Computed values

- zinc-blende GaAs (F-43m), Zn on Ga's site next to a vacancy of As, net spin 1 μB at charge -1 and 0 μB at charge -2: HSE06 hybrid DFT (remark: one charge is never the lowest (negative U); the carrier moves to other atoms on the way, and a lower barrier may exist; one vibration describes it poorly; from an extrapolated curve; such barriers missed their lab check, and real ones can be far lower) classical capture barrier from the configuration-coordinate curves (hole capture at charge -2) 2.27 eV
- GaN, Be_Ga–Sc_Ga center, net spin 1 μB at charge 0 and 0 μB at charge -1: r2SCAN meta-GGA (remark: one charge would lose its carrier to a band; such barriers missed their lab check, and real ones can be far lower) classical capture barrier from the configuration-coordinate curves (electron capture at charge 0) 1.01 eV